Simulation summary

Calculations on Cs2IrAgH6 (space group P-3m1) with r2SCAN shifted to the HSE06 gap yield an optical absorption edge at 1 μm⁻¹ (direct transitions only) of 4.55 eV, a calculated absorption onset relative to the band gap of 0.26 eV, an optical absorption edge at 10 μm⁻¹ (direct transitions only) of 4.72 eV, a direct-transition absorption coefficient α(589 nm) of 0.00 per μm and a theoretical maximum power conversion efficiency of a 0.5 μm thick solar cell from direct absorption of 0.0 %.
With DFT (r2SCAN), we obtain for RuAsP (space group Pmn21) a hole effective mass along the c axis of 0.70 m0, a hole effective mass along the b axis of 0.78 m0 and a m_h* along a of 1.4 m0.
Calculations on the barium aluminum oxide Ba2Al2O5 (space group Imma) with DFT (r2SCAN) yield an effective mass of electrons of 0.50 m0.
Calculations on Sc4GeS3 (space group I4/mmm) with DFT (r2SCAN) yield a bare Drude plasma energy of 4.58 eV, a minimum unscreened ħω_p over polarizations of 4.33 eV, a lowest volume plasmon energy E_p of 18.77 eV, a solar absorptivity of the opaque material of 54 %, a daylight transmission at 10 nm thickness of 44 % and a width of the photon-energy range with hyperbolic dispersion of 0.00 eV.
With DFT (r2SCAN), we obtain for TiV2Ga intermetallic (space group P42/mmc) a heat of formation of -0.28 eV per atom.
Calculations on ZrCr2Al4 intermetallic (space group I4/mmm) with DFT (r2SCAN) yield a heat of formation of -0.33 eV per atom.
Calculations on the magnesium rhodium aluminum boride Mg2Rh5AlB2 (space group P4/mbm) with DFT (r2SCAN) yield a bulk elastic modulus of 197 GPa.
With DFT (r2SCAN), we obtain for the niobium platinum nitride Nb2PtN (space group Cmcm) a mean atoms-in-molecules (AIM) basin volume for Nb of 12.6 Å^3, a mean atoms-in-molecules (AIM) basin volume for Pt of 19.3 Å^3 and a mean atoms-in-molecules (AIM) basin volume for N of 10.0 Å^3.